Computed values

When Ta3WRu2 (space group Imma, orthorhombic) is calculated with PBEsol, the formation enthalpy is -0.29 eV atom⁻¹.

We ran vdW-DF2 on Sb2AsTe2 (space group C2/m) (remark: doubtful: it includes the strain energy of another functional's geometry) and found that its formation enthalpy is 0.07 eV atom⁻¹.

We ran r2SCAN on In6Ga4AsP5Sb4 (space group C2, monoclinic) and found that its formation enthalpy is -0.28 eV atom⁻¹.

We ran BEEF-vdW on Hf3Ag (space group Pm-3n, cubic) (remark: doubtful: it includes the strain energy of another functional's geometry) and found that its formation enthalpy is 0.11 eV atom⁻¹.

We ran PBEsol on YHfNi (space group P4/nmm, tetragonal) and found that its formation enthalpy is -0.32 eV atom⁻¹.

We ran rVV10 on SrPt3Ga4 (space group P4/mmm, tetragonal) (remark: doubtful: it includes the strain energy of another functional's geometry) and found that its formation enthalpy is -0.68 eV atom⁻¹.

We ran MACE-MPA-0 (machine-learned potential) on ordered Ti2Ge0.5Si0.5 (space group P4/mcc, tetragonal) and found that its formation enthalpy is -0.61 eV atom⁻¹.

We ran vdW-DF2 on YNi2CuGa4 (space group R-3m, rhombohedral) (remark: doubtful: it includes the strain energy of another functional's geometry) and found that its formation enthalpy is -0.18 eV atom⁻¹.

When InGa4AlP4Sb2 (space group Cm, monoclinic) is calculated with SOGGA, the formation enthalpy is -0.17 eV atom⁻¹.

We ran r2SCAN+SOC on TlGeSbBr6 (space group P312, trigonal) (remark: doubtful: it includes the strain energy of another functional's geometry) and found that its formation enthalpy is -0.79 eV atom⁻¹.

We ran PBEsol on Ba2SrMnS6 (space group Fm-3m, cubic) and found that its formation enthalpy is -1.25 eV atom⁻¹.

When ordered Mg0.5Zn0.5Sc (space group P4mm, tetragonal) is calculated with LDA (remark: doubtful: it includes the strain energy of another functional's geometry), the formation enthalpy is -0.11 eV atom⁻¹.